amorphous SiO2 with 4.1 OH/nm², reaction [C5H9O2]* + Ru(tmm)(CO)3 → [C5H9O2]Ru(tmm)(CO)2* + CO (Ru(tmm)(CO)3 = tricarbonyl(trimethylenemethane)ruthenium) at a full inhibitor layer of pivalic acid (bound by tBuCOOH + OH* → C5H9O2* + H2O; 2.8 per nm²), A = 1.45 nm², P = 10 Pa by transition-state theory on optB88-vdW//r2SCAN+rVV10 (remark: not checked against measurements; an unconfirmed saddle; one patch of a glass that a learned potential made; the slab has a lower form; with estimated vibrations) -> lg(r_net / s⁻¹) per site, competing pathways excluded, T = 150 °C -15.8, lg(r_net / s⁻¹) per site, competing pathways excluded, T = 250 °C -13.1, lg(r_net / s⁻¹) per site, competing pathways excluded, T = 350 °C -11.3
amorphous Si3N4 with 4.3 NH2 and 4.3 NH per nm², reaction [C2H3O2]* + Hf(OtBu)4 → OtBu* + [C2H3O2]Hf(OtBu)3 (Hf(OtBu)4 = tetrakis(tert-butoxo)hafnium) at a full inhibitor layer of acetic acid (bound by AcOH + NH2* → C2H3O2* + NH3; 4.3 per nm²), 1.16 nm² cell, gas at 10 Pa by transition-state theory on r2SCAN+rVV10 (remark: not checked against measurements; a higher saddle may lie on the way; crowded by its periodic images; from a constrained structure, not a true saddle; its edge-sharing tetrahedra may be unusually reactive; one patch of a glass that a learned potential made; the slab has a lower form; with estimated vibrations) -> lg(r_net / s⁻¹) per site, competing pathways excluded, T = 150 °C -28.1, lg(r_net / s⁻¹) per site, competing pathways excluded, T = 250 °C -24.1, lg(r_net / s⁻¹) per site, competing pathways excluded, T = 350 °C -21.3
clean Ru(0001), reaction Hf(NMe2)4 → C8H23HfN4* + H* (by C-H scission; Hf(NMe2)4 = tetrakis(dimethylamido)hafnium) at a full inhibitor layer of N,N-dimethylaniline (bound by PhNMe2 → C8H10N* + ½ H2; 1.9 per nm²), A = 1.57 nm², P = 10 Pa by transition-state theory on optB88-vdW//r2SCAN+rVV10 (remark: not checked against measurements; assumes that the H is carried off; the inhibitors move aside, over an unknown barrier; with estimated vibrations) -> lg(r_net / s⁻¹) per site, competing pathways excluded, T = 150 °C -12.3, lg(r_net / s⁻¹) per site, competing pathways excluded, T = 250 °C -11.2, lg(r_net / s⁻¹) per site, competing pathways excluded, T = 350 °C -10.5
clean W(110), reaction Mo(NtBu)2(NMe2)2 → Mo(NtBu)(NMe2)2* + NtBu* (Mo(NtBu)2(NMe2)2 = bis(tert-butylimido)bis(dimethylamido)molybdenum) at a full inhibitor layer of 3-hexyne (bound by hexyne → C6H9* + ½ H2; 3.4 per nm²), less one molecule per cell,, A = 1.48 nm², P = 10 Pa by transition-state theory on optB88-vdW//r2SCAN+rVV10 (remark: not checked against measurements; from a constrained structure, not a true saddle; the final products' energy is unknown; with estimated vibrations) -> lg(r_net / s⁻¹) per site, competing pathways excluded, T = 150 °C -51.4, lg(r_net / s⁻¹) per site, competing pathways excluded, T = 250 °C -42.8, lg(r_net / s⁻¹) per site, competing pathways excluded, T = 350 °C -37.0